Computed values

[PBEsol-1/2] AlGe8As (space group R3m): difference between the minimum direct gap and the fundamental gap in PBEsol-1/2 = 0.04 eV